Simulation summary

According to ωB97X-D3(BJ), the gas-phase reaction Zr(N(CH3)2)4 + cyclo[CH2SiH2CH2SiH2] → Zr(CH2SiH2CH2SiH2N(CH3)2)(N(CH3)2)3 (second reactant: a molecular model of a carbosilane ring of two Si; surface modeled: a low-k organosilicate) (remark: the new group bends back onto the metal, which a surface may not allow) has a distance in the product between the formerly bonded Zr and N atoms of 2.60 Å, a Zr-N Mayer BO (cleaved bond, product) of 0.18, a Zr–C internuclear separation for the product's new bond of 2.29 Å, a Mayer bond order of the new Zr-C bond in the product of 0.91, a Si–N internuclear separation for the product's new bond of 1.77 Å and a Mayer bond order of the new Si-N bond in the product of 0.90. At the PBE0-D3(BJ) level, gaseous Zr(NMe2)(OH)3 shows a Zr-N bond distance, center to ligand of 2.031 Å, a Zr-O bond distance, center to ligand of 1.947 Å, an intrinsic atomic orbital (IAO) charge of the central Zr atom of 1.62 e and a Bader charge of the central Zr atom of 2.61 e.